Simulation summary

Compound; Space group; System; Theory; Typical Ru–Ru nearest-neighbor distance [Å]; Typical separation of Ru from its nearest Cu neighbour [Å]; Typical Cu–Cu nearest-neighbor distance [Å]
Cu; Fm-3m, no. 225; Ru randomly substituted for Cu, defect-to-lattice-site ratio 12.0:100; GGA-PBEsol; 2.47; 2.54; 2.50